Simulation summary

1. CsSiSe3 (P-1): PET-MAD-S 1.6+D3(BJ) (machine-learned potential) compression modulus 16 GPa
2. Cs2SrCl4 (I4/mmm), on the lattice of Cs2CaCl4: HSE computed energy band gap 6.4 eV
3. CoPd8 (I4/mmm): PET-OMat-S (machine-learned potential) (remark: without LO-TO splitting) highest Γ-point phonon frequency 201 cm⁻¹
4. PtNi3O6 (R3), biaxially strained by +1% in the (0001) plane: AM05 net spin moment 0.0 μB/atom
5. zinc-blende InP, biaxially strained by +2% in the (110) plane: HSE computed energy band gap 1.1 eV; vs measured: unstrained InP (F-43m): band gap 1.34 eV (298 K)
6. MgCd3SeTe2S (Pm): GGA-PBEsol lowest Γ-point phonon frequency excluding acoustic modes (imaginary reported as negative) 27.39 cm⁻¹
7. Cs2LiAg3F6 (C2): HSE06+BSE Eb^exc of the direct-exciton ground state 1.184 eV
8. Ag4ZnCuAl2 (Cmmm), on the lattice of Pd4ZnCuAl2: HSE computed energy band gap 0.0 eV